At the binary-encounter-Bethe (BEB) theory on G0W0 levels//ωB97X-D3(BJ) level, gaseous PbCl4 (name: lead tetrachloride) (remark: not checked against measurements; too low, as an outer core shell is left out) shows a total ionisation cross section σ_ion for 15 eV electrons of 2.04 Å², a total ionisation cross section σ_ion for 20 eV electrons of 6.35 Å², a total ionisation cross section σ_ion for 30 eV electrons of 11.9 Å², a total ionisation cross section σ_ion for 50 eV electrons of 16.1 Å², a total ionisation cross section σ_ion for 70 eV electrons of 16.7 Å² and a total ionisation cross section σ_ion for 100 eV electrons of 15.9 Å². According to binary-encounter-Bethe (BEB) theory on G0W0 levels//ωB97X-D3(BJ), gaseous SiH2F2 (name: difluorosilane) (remark: not checked against measurements) has a total ionisation cross section σ_ion for 15 eV electrons of 0.121 Å², a total ionisation cross section σ_ion for 20 eV electrons of 0.955 Å², a total ionisation cross section σ_ion for 30 eV electrons of 2.79 Å², a total ionisation cross section σ_ion for 50 eV electrons of 4.58 Å², a total ionisation cross section σ_ion for 70 eV electrons of 5.24 Å² and a total ionisation cross section σ_ion for 100 eV electrons of 5.44 Å². At the binary-encounter-Bethe (BEB) theory on G0W0 levels//ωB97X-D3(BJ) level, gaseous CH3CHF2 (name: 1,1-difluoroethane) (remark: not checked against measurements) shows a total ionisation cross section σ_ion for 15 eV electrons of 0.128 Å², a total ionisation cross section σ_ion for 20 eV electrons of 1.23 Å², a total ionisation cross section σ_ion for 30 eV electrons of 3.54 Å², a total ionisation cross section σ_ion for 50 eV electrons of 5.97 Å², a total ionisation cross section σ_ion for 70 eV electrons of 6.88 Å² and a total ionisation cross section σ_ion for 100 eV electrons of 7.18 Å². At the binary-encounter-Bethe (BEB) theory on G0W0 levels//ωB97X-D3(BJ) level, gaseous BH(OH)2 (name: dihydroxyborane) (remark: not checked against measurements) shows a total ionisation cross section σ_ion for 15 eV electrons of 0.314 Å², a total ionisation cross section σ_ion for 20 eV electrons of 1.41 Å², a total ionisation cross section σ_ion for 30 eV electrons of 3.32 Å², a total ionisation cross section σ_ion for 50 eV electrons of 5.16 Å², a total ionisation cross section σ_ion for 70 eV electrons of 5.77 Å² and a total ionisation cross section σ_ion for 100 eV electrons of 5.87 Å².